DFT results

Formula & Space group & System & Method & DOS near E_F (about ±0.4 eV) [states/eV per atom] \\
\hline
Sn3PtTe8 & P-3m1 & - & DFT (LDA) & 0.506 \\
MoCr2O9 & Cmmm & - & TPSS & 0.363 \\
Ir3PdGeSi & Pmma & - & DFT (PBEsol) & 0.567 \\
Ta6CN5 & P2/m & at 3 GPa & DFT (PBE) & 0.386 \\